When a Cu_Zr^0 center in cubic ZrAuCu4 intermetallic [F-43m] (24-atom host supercell) is calculated with DFT-PBEsol, the D(E) averaged from about 0.4 eV below to about 0.4 eV above EF is 0.460 states/eV per atom.